[optPBE-vdW] CaMg5Sn6 (space group C2/m), (010) facet, film thickness 21.5 Å (remark: doubtful: it includes the strain energy of another functional's geometry): surface energy = 0.54 J/m²
[WC] epsilon-Ag3Sn, (100) facet, film thickness 9.6 Å (remark: doubtful: it includes the strain energy of another functional's geometry): surface energy = 0.77 J/m²
[HSE06 hybrid DFT] SrScPt2Ga2 (space group P-3m1), (10-10) facet, film thickness 11.4 Å (remark: doubtful: it includes the strain energy of another functional's geometry): surface energy = 1.43 J/m²
[WC] La2AlSi (space group P2_1/m), (100) facet, film thickness 17.5 Å (remark: doubtful: it includes the strain energy of another functional's geometry): surface energy = 1.13 J/m²
[MS1] SrPtGe (space group P2_13), (001) facet, film thickness 6.6 Å (remark: doubtful: it includes the strain energy of another functional's geometry): surface energy = 1.05 J/m²
[MACE-MPA-0 (machine-learned potential)] Ti2RhN (space group R-3m), (11-20) facet, film thickness 8.7 Å: surface energy = 2.21 J/m²
[DFT-LDA] BeZnSe2 (space group Pmn2_1), (010) facet, film thickness 7.6 Å (remark: doubtful: it includes the strain energy of another functional's geometry): surface energy = 0.56 J/m²
[r2SCAN meta-GGA] lanthanum(III) selenide (La2Se3) (space group P2_1/m), (010) facet, film thickness 10.6 Å: surface energy = 0.72 J/m²